DFT results

Compound; Space group; System; Theory; Vacuum work function [eV]
H3NiSm (001); Cmcm; -; r²SCAN; 3.25
B4TaY (10-12); P6/mmm; -; r²SCAN; 3.70
Fe3Rh (211); Fm-3m; -; r²SCAN; 4.18
C10Mo4Sc4TaTi (10-16); P-3m1; alternative termination; r²SCAN; 4.11